Computed values

At the ωB97M-V level, the gas-phase reaction Ni(EtCp)2 → NiH(EtCp) + cyclo[C(CHCH3)CHCHCHCH] (remark: a bond opens before this saddle, over an unknown barrier) shows an imaginary frequency of the transition state (magnitude) of 318 1/cm, a breaking C-H bond distance at the TS of 1.941 Å, a breaking Ni-C bond distance at the TS of 2.229 Å and a Ni–H distance in the transition state, forming bond of 1.527 Å.
At the r2SCAN ΔSCF on r2SCAN+rVV10 geometries level, a surface Al atom (bonded to Al, and to 2 O, Cl and Mo of the adsorbate; 2.0 Å above the adsorbate-free surface's top heavy atom) beside the adsorbed product of the step MoO2Cl* → MoO2* + Cl* (earlier: MoO2Cl2 dissociates at its bond to Cl) on Al(111) (clean surface) (coverage 0.91 per nm²) (remark: its lab check passed, but had no case like this; the product may have lower forms) shows an Al 2p3/2 core-level binding energy relative to EF (calibrated against one experimental peak) of 73.77 eV, an EB(Al 2p3/2) − EB(substrate Al 2p3/2) of 1.12 eV, an initial-state Al 2p3/2 chemical shift referenced to the substrate signal of 0.04 eV and a final-state (screening) contribution to the Al 2p3/2 binding energy shift from the substrate line of 1.08 eV.
According to DD-PBE0 on HSE06 geometries, the Al_Si–Au_Si center in Si (silicon) (charge -1, spin 1/2, about Cs symmetry) has a spin population summed over all Al atoms of 0.01 electrons, a spin population summed over all Au atoms of 0.16 electrons and a spin population summed over all Si atoms of 0.83 electrons.
According to DFT (r2SCAN), C trapped at a vacancy in Cu (Fm-3m) (C next to 5 Cu, including the vacancy's formation, C taken from diamond) (remark: not checked against measurements) has an E_sol (no ZPE) of 3.59 eV.
At the scalar-relativistic r2SCAN level, the titanium–copper neutral-atom pair in isolation (lowest electronic state found, relative to the separate atoms) (remark: not checked against measurements; r2SCAN's free Ti atom has a configuration that isn't the lowest in CCSD(T)) shows an energy relative to the separated atoms at R = 1.4 Å of 9.547 eV, an energy relative to the separated atoms at R = 1.5 Å of 5.532 eV, an energy relative to the separated atoms at R = 1.6 Å of 2.989 eV, an energy relative to the separated atoms at R = 1.8 Å of 0.080 eV and an energy relative to the separated atoms at R = 2 Å of -1.276 eV.
At the scalar-relativistic ωB97M-V level, an isolated pair of neutral Mo and Cd atoms (lowest electronic state found, head-on collision, by centre-of-mass energy) (remark: not checked against measurements) shows a minimum approach distance at an energy of 1 eV of 2.323 Å, a minimum approach distance at an energy of 3 eV of 2.103 Å, a minimum approach distance at an energy of 10 eV of 1.803 Å, a minimum approach distance at an energy of 30 eV of 1.504 Å, a minimum approach distance at an energy of 100 eV of 1.184 Å and a minimum approach distance at an energy of 300 eV of 0.931 Å.
According to HSE06 + one-dimensional multiphonon theory, As on O's site in monoclinic HfO2 (P21/c) (on the O site with 3 Hf neighbours at a mean 2.08 Å, net spin 0 μB at charge +3 and 1 μB at charge +2, in a metastable form at charge +3) (remark: it has rearranged away from the named sites; one charge is never the lowest (negative U); other routes probably dominate; depends on where the coupling is taken; such values missed their lab check badly, and real capture can be far faster) has an electron trapping cross-section at room temperature, direct multiphonon mechanism, trap charge +3 before capture of 2e-18 cm², an electron trapping cross-section at 150 K, direct multiphonon mechanism, trap charge +3 before capture of 1.5e-18 cm², an electron trapping cross-section at 450 K, direct multiphonon mechanism, trap charge +3 before capture of 4.7e-18 cm², an electron capture coefficient Cn at room temperature by direct multiphonon capture, initial charge state +3 of 1.9e-11 cm³/s and an Eσ for electron capture near 300 K, initial charge state q = +3 of 0.04 eV.
At the r2SCAN+rVV10 level, the etch step *WF2 + *F → WF3(g) (the W is an adatom, and takes F from the terrace) on W(110) with 0.9 F per nm² on its terrace (1.13 nm² cell) (remark: not checked against measurements; a higher saddle may lie on the way) shows a forward activation energy of 0.79 eV and an ETS − E_products(ads) of 0.73 eV.
According to DFT (r2SCAN), a free-standing 1.08 nm diameter [100] nanowire of CoSi (P213) (38 atoms per repeat, as Co19Si19) (remark: magnetic here, unlike the bulk, perhaps spuriously; functionals differ widely on its moments) has a largest local magnetic moment on any atom of 1.22 μB, a minimum local magnetic moment (negative if antiparallel to the largest) of -0.79 μB and a net magnetic moment per 38-atom cell (sum of atomic moments) of 9.46 μB.
According to r2SCAN+rVV10, a fully strained (unrelaxed in-plane) epitaxial Pd layer on Cu(100) (1 monolayer) has a work function of 5.15 eV, a d_min(first layer–Cu_sub) of 2.63 Å, an average Bader charge of the first-layer atoms of -0.16 e, an abs(μ_spin) per atom (Hirshfeld, top layer) of 0.00 μB and an εd − EF (top layer) of -2.25 eV.
According to hybrid DFT (HSE06), P42/nmc tetragonal HfO2:(Sc,F), Sc on 3.12% of cation sites, F on 1.56% of anion sites (stress-free, one quasi-random Hf31ScO63F cell) (remark: the same calculation in r2SCAN+rVV10 missed its lab check; the tetragonal cell is distorted, and is tetragonal only on average; linear only in small fields; functionals disagree widely) has a mean strain-clamped static permittivity, electronic plus ionic of 27.2, a lowest principal low-frequency permittivity at constant strain, electronic plus ionic of 18.6, a middle principal static relative permittivity at fixed strain of 30.4 and a highest principal static relative permittivity at constant strain of 32.7.
At the hybrid DFT (HSE06) level, the Al_Si–F_i center in alpha-quartz silica (charge +1, spin 1/2, about C1 symmetry, nucleus: Si with 4 O at 1.60 to 1.62 Å, 3.63 Å from the atom with the most spin) (remark: a lower, rearranged state exists; HSE06, which gave the structure, may spread the hole too far) shows a Voronoi spin population of the atom of -0.003 electrons, a s-orbital spin population in the atom's PAW sphere of -0.001 electrons and a p-projected spin magnetization within the atom's PAW sphere of -0.003 electrons.